Calculated properties

According to r²SCAN, the (010) facet of ZrBiBa2O6 [P-1] (top layer half a layer of Bi, then O) has a WF of 3.02 eV. At the r²SCAN level, the (011) facet of Cu12Sb3AsS16 [Amm2] (top layer Cu6SbAs, then 2 S and, on the other side, top layer 7 S, then S) shows a mean surface energy γ of 0.33 J/m² and an average of the principal surface stresses (mean of both faces, tension positive) of 0.5 N/m. According to r²SCAN, the (110) surface of BaZn13 [Fm-3c] (ending in Zn over 2 Zn) has a specific surface energy of 1.16 J/m². At the r²SCAN level, the (101) surface of chalcopyrite AgAlS2 [I-42d] (ending in Ag over S, from the bulk band edges) shows an IP of 6.09 eV. According to DD-RSH-CAM, interstitial H in BeGeN2 [Pna21] has an ε(+/-) − Ev of 3.83 eV and an Ec − ε(+/-) of 1.84 eV. At the r2SCAN with HSE06 band edges level, a Mo substitutional on Ga in wurtzite GaN [P63mc] (remark: further charges may be stable) shows an ε(3+/2+) − Ev of 1.01 eV, an Ec − ε(3+/2+) of 2.19 eV, an ε(2+/+) − Ev of 1.40 eV and an Ec − ε(2+/+) of 1.80 eV. At the r²SCAN level, the (0001) facet of C14 Os2Y (top layer Os, then Y and, on the other side, top layer Y, then 3 Os) shows a mean surface energy γ of 2.23 J/m² and an average of the principal surface stresses (mean of both faces, tension positive) of 0.7 N/m. According to r2SCAN+rVV10, the (100) surface of Cs2TlBr5 [Pnma] (ending in Cs over 3 Br) has a specific surface energy of 0.19 J/m².